Simulation summary

| Crystal | Space group | Method | Static ε_r |
|---|---|---|---|
| BiLi2RbBr6 | No. 148 | r²SCAN | 9.4 |